{"compound": "Mg4Fe7In(SO4)8F8", "space_group": "P-1, #2", "method": "r²SCAN+U", "shear modulus G [GPa]": 33, "modulus of elasticity [GPa]": 85}